First-principles data

Calculations on Co₃Ni₄B₃(20-21) surface (P6₃mc) with DFT (r2SCAN) yield a surface formation energy of 2.62 J/m².
Calculations on K₃SnOF₅(1 0 1) surface (P2₁) with DFT (r2SCAN) yield a surface formation energy of 0.33 J/m².
With r²SCAN+rVV10, we obtain for the (10-11) surface of GaSn4Sb (P63mc) a surface formation energy of 0.73 J/m².
With r²SCAN+rVV10, we obtain for the (0001) surface of CsRb2TlAt4 (R-3m) (remark: may be polar) a surface formation energy of 0.53 J/m².
Calculations on the (111) surface of Ti3Ni8Zn5 (Pm-3m) (no spin) with DFT (PBEsol) yield a surface formation energy of 2.15 J/m².
With r²SCAN+rVV10, we obtain for ScZr₂NbFe₈(10-12) surface (P3m1) a surface formation energy of 2.73 J/m².
Calculations on the (102) surface of FePd2ZnP (P4/nmm) with DFT (r2SCAN) yield a surface formation energy of 1.25 J/m².
With DFT (r2SCAN), we obtain for FeRu₃(1 1 0) surface (Pm-3m) a surface formation energy of 2.77 J/m².
Calculations on the (110) surface of W3Al (Pm-3n) with DFT (r2SCAN) yield a surface formation energy of 3.22 J/m².
With DFT (r2SCAN), we obtain for Zr₄V₃CrAs₄(1 1 0) surface (P4/mmm) a surface formation energy of 1.55 J/m².
Calculations on the (103) surface of Al2VO4 (P4122) with r²SCAN+U (remark: may be polar) yield a surface formation energy of 1.98 J/m².
Calculations on CaRhF₆(2-1-16) surface (R-3) with DFT (r2SCAN) yield a surface formation energy of 0.45 J/m².
Calculations on the (201) surface of AuBe (P213) with DFT (r2SCAN) yield a surface formation energy of 1.30 J/m².
With DFT (r2SCAN), we obtain for CaBe₂P₂(0001) surface (P-3m1) a surface formation energy of 0.68 J/m².
Calculations on Y₂Mn₃Ni(0001) surface (R-3m) with DFT (r2SCAN) yield a surface formation energy of 1.37 J/m².
With DFT (r2SCAN), we obtain for spinel ZnAl₂Se₄(1 0 0) surface a surface formation energy of 0.53 J/m².
Calculations on Ca₄Y₂Mn₃Al₉(0 0 1) surface (C2/m) with DFT (r2SCAN) yield a surface formation energy of 1.14 J/m².
With DFT (r2SCAN), we obtain for Ca₂BN₂H(1 1 0) surface (Pnma) a surface formation energy of 0.84 J/m².
Calculations on Ca₃Si₄(11-22) surface (P6₃/m) with DFT (r2SCAN) yield a surface formation energy of 1.02 J/m².
Calculations on the (201) surface of Mn2Co4B3 (Pmma) with DFT (r2SCAN) yield a surface formation energy of 2.61 J/m².
Calculations on Mn₅PdPt₄(0 1 0) surface (C2/m) with DFT (r2SCAN) yield a surface formation energy of 2.00 J/m².
Calculations on Zr₂SBr₂(0001) surface (P6₃/mmc) with r²SCAN+D4 yield a surface formation energy of 0.11 J/m².
With DFT (r2SCAN), we obtain for TiCu₂Au(0 1 0) surface (Pmmn) a surface formation energy of 1.72 J/m².
Calculations on Hf₃O(0001) surface (R-3c) with DFT (PBEsol) yield a surface formation energy of 2.03 J/m².